Calculated properties

| Crystal | Symmetry | System | Method | Substitution energy [eV] |
|---|---|---|---|---|
| SnZrSe4 | P2/m | phosphorus incorporated on the selenium sublattice (P_Se) (next to 2 Sn and 1 Zr), 1 of 16 replaced | PBE+D3(BJ) | 1.65 |